DFT results

formula, symmetry, functional, remark, formation energy referenced to the P4/mmm phases of Cu2RhAl3 and Cu2RhTi3 [meV atom⁻¹]
Cu2RhTi2Al, I4/mmm, PBEsol, doubtful: the cell and its end members may not have kept one structure, -78.42